DFT results

Formula & Space group & System & Theory & Remark & Isotropic ⁷³Ge hyperfine coupling a [MHz] & Axial ⁷³Ge hyperfine coupling b (A∥ = a + 2b) [MHz] \\
\hline
germanium & - & divacancy (V2), at the measured lattice, charge -1, spin 1/2, about Cs symmetry, nucleus: Ge with 3 Ge at 2.48 to 2.50 Å, 3.42 Å from the atom with the most spin & PBEsol on HSE06 geometries & this charge is never the stable one; another electronic state than HSE06's; may be spin-contaminated; the isotropic part lacks core polarization & -2.83 & -0.09 \\
zinc-blende SiGe & F-43m & vacant germanium site, an ordered alloy, charge -2, spin 1, about D2d symmetry, nucleus: Ge with 4 Si at 2.40 to 2.43 Å, 2.43 Å from the atom with the most spin, mean of 8 alike & r2SCAN on HSE06 geometries & a lower, rearranged state exists; the state is in doubt; the isotropic part lacks core polarization & -2.07 & -0.51 \\